Calculated properties

Formula & Symmetry & Case & Theory & Remark & Computed E$_{gap}$ [eV] & measured \\
\hline
strontium platinum phosphide SrPt$_{3}$P & No. 107 & - & optB88-vdW & - & 0.00 & SrPt3P (P4/nmm): band gap 0 eV (a metal, no gap) \\
LaNiAl4Ge2 & R-3m & -2% biaxial strain in the (0001) plane & HSE06 & - & 0.00 & - \\
ordered PbS$_{0.25}$Se$_{0.5}$Te$_{0.25}$ & No. 160 & at 1.5 GPa & TASK & - & 1.37 & - \\
Cs$_{2}$Sr$_{2}$AsBi & No. 99 & - & HSE06 & - & 1.45 & - \\
Sn4SSeTe2 & R-3m & - & HSE06 & - & 0.00 & - \\
NbV$_{2}$CN$_{2}$ & No. 38 & - & r²SCAN & - & 0.00 & - \\
hafnium mononitride (HfN) & No. 189 & - & r²SCAN & - & 0.00 & HfN (Fm-3m): band gap 0 eV (a metal, no gap) \\
Na$_{3}$Ba$_{2}$CaP$_{2}$Bi & No. 38 & - & HSE06 & - & 1.34 & - \\
BaIrSiO$_{6}$ & No. 149 & -1% uniaxial strain along [11-20] & HSE06 & doubtful & 0.97 & - \\
ordered Ga$_{0.25}$Al$_{0.75}$Sb & No. 38 & - & r2SCAN0 & - & 1.96 & - \\
caesium arsenide (Cs$_{3}$As) & No. 225 & - & PBEsol0 & - & 2.08 & - \\
ordered Si$_{0.5}$Ge$_{0.5}$Cl$_{2}$ & No. 31 & +3% biaxial strain in the (100) plane & r2SCAN+D3(BJ) & - & 2.23 & - \\
Ga2AlBN4 & P-42m & +1.5% biaxial strain in the (001) plane & HSE06 & - & 4.20 & - \\
K$_{2}$NaPO$_{4}$ & No. 82 & - & HSE06 & - & 5.94 & - \\
Ca2MgNSb & P4/mmm & - & r²SCAN & - & 0.00 & - \\
PbClBr & No. 129 & - & WC & - & 2.64 & - \\